Ti₃NbGa₂N₂ (P3m1) by DFT-r2SCAN -> interband ε2 (3 eV) 13, interband ε2 (5 eV) 12
ScPdGa (P6₃/mmc) by DFT-r2SCAN -> formation energy -0.89 eV per atom
BaNiPaSe₄ (P2₁/m) by r2SCAN+rVV10 -> field gradient Vzz (Ba) 5.97 ×10²¹ V/m², field gradient's asymmetry (Ba) 0.49, quadrupole coupling size (Ba) 34.0 MHz, highest NQR line (Ba) 17.7 MHz, field gradient Vzz (Ni) -6.47 ×10²¹ V/m², field gradient's asymmetry (Ni) 0.29
CsCu₂TaSe₄ (Ama2) by r2SCAN+rVV10 -> electrons per atom (filled shells, Cs 5p) 6.0, band centre from the valence band top (filled shells, Cs 5p) -8.33 eV, electrons per atom (filled shells, Cu 3d) 9.7, band centre from the valence band top (filled shells, Cu 3d) -2.12 eV, electrons per atom (filled shells, Ta 5d) 3.9, electrons per atom (filled shells, Se 4p) 4.7
FrIrTeO6 (Imma) by DFT-r2SCAN -> energy above hull 0.0 meV/atom, density 8.00 g/cm³, formation energy with spin-orbit coupling -1.174 eV/atom
EuAcS2 (P4/mmm) by r2SCAN+rVV10 -> resistivity times mean free path along worst axis 27.3 ×10⁻¹⁶ Ω m²
Rb₂LiCoO₄ (Fddd) by DFT-HSE06 -> calculated band gap 2.38 eV
Sr₂MgIn₃Ga₄ (P4̄m2) by DFT-r2SCAN -> mean interband ε2 from 800 to 2500 nm 25
Y₄RhTe₂Se (P2/m) by r2SCAN+rVV10 -> reflectance (450 nm) 35 %, reflectance (550 nm) 34 %, reflectance (633 nm) 28 %, reflectance (650 nm) 26 %
Na₅Cu₃HAs₄O₁₆ (P1̄) by r2SCAN+U -> energy above hull 0.0 meV/atom, density 4.00 g/cm³
CsCdI3 (C2/m) by r2SCAN+rVV10 -> mean Bader charge (Cs) 0.84 e, mean Bader charge (Cd) 0.81 e, mean Bader charge (I) -0.55 e
SrMgIn₂Ga₂ (P3̄m1) by DFT-r2SCAN -> field gradient Vzz (Ga) 3.28 ×10²¹ V/m², field gradient's asymmetry (Ga) 0.00, quadrupole coupling size (Ga) 13.5 MHz, highest NQR line (Ga) 6.77 MHz
AgSe2Br (P21/c) by r2SCAN+rVV10 -> electrons per atom (filled shells, Ag 4d) 9.9, band centre from the valence band top (filled shells, Ag 4d) -2.81 eV, electrons per atom (filled shells, Se 4p) 4.0, electrons per atom (filled shells, Br 4p) 5.5, band centre from the valence band top (filled shells, Br 4p) -1.94 eV
NbPdGa₂ (P4/mmm) by DFT-r2SCAN -> electrons per atom (filled shells, Ga 4p) 2.1, band centre from the Fermi level (filled shells, Ga 4p) -3.97 eV
SrNbO2N (P4mm) by DFT-r2SCAN -> mean Bader charge (Sr) 1.61 e, mean Bader charge (Nb) 2.60 e, mean Bader charge (O) -1.34 e, mean Bader charge (N) -1.54 e
Cu₅AuGe₂ (I4/mmm) by DFT-r2SCAN -> states at Fermi level with spin-orbit coupling 0.31 per eV per atom